Computed values

Crystal, Symmetry, Case, Method, Remark, Result
orthorhombic Co3Al2GeO8, Imm2, "neutral point defect V_{Co} (4-fold site), 28-atom host supercell", LDA, -, electronic DOS in a window of about ±0.4 eV centered on the Fermi energy 0.395 states/eV per atom; spin polarization near the Fermi level 4.85 %; net magnetic moment of the simulation cell (spin only) 0.794 Bohr magnetons; highest spin magnetic moment among all atomic sites 2.232 Bohr magnetons
trigonal In2Ga4N3As3, P3m1, "point defect C_{N} (site 3 of 3), x_C = 16.7%", PBE+D3(BJ), -, electronic DOS in a window of about ±0.4 eV centered on the Fermi energy 0.161 states/eV per atom
trigonal Co2Pd intermetallic, P-3m1, "-1% biaxial epitaxial strain on (0001), i.e. {111} referred to the cubic parent cell", MS2, "doubtful: the average over energy may be far from the value at the Fermi level itself, and can even change the other way", electronic DOS in a window of about ±0.4 eV centered on the Fermi energy 0.939 states/eV per atom; spin polarization near the Fermi level -62.46 %
Ag3Pd, Pm-3m, -, PBEsol, -, electronic DOS in a window of about ±0.4 eV centered on the Fermi energy 0.272 states/eV per atom; free-carrier plasma energy averaged over all directions 7.310 eV; ρ0λ averaged over transport directions 9.641 10⁻¹⁶ Ω m²; ΔE_mix vs. Fm-3m Ag and Fm-3m Pd -47.25 meV atom⁻¹
AuTl2, I4/mcm, -, LAK, -, electronic DOS in a window of about ±0.4 eV centered on the Fermi energy 0.408 states/eV per atom
MoSi2-type Hf2Cu, I4/mmm, -, r²SCAN, -, electronic DOS in a window of about ±0.4 eV centered on the Fermi energy 0.545 states/eV per atom
FeB-type MnB, Pnma, -, PBEsol, -, electronic DOS in a window of about ±0.4 eV centered on the Fermi energy 0.588 states/eV per atom; spin polarization near the Fermi level 21.86 %; highest spin magnetic moment among all atomic sites 1.692 Bohr magnetons
Hf2Zr2CN3, P-3m1, -, LDA, -, electronic DOS in a window of about ±0.4 eV centered on the Fermi energy 0.264 states/eV per atom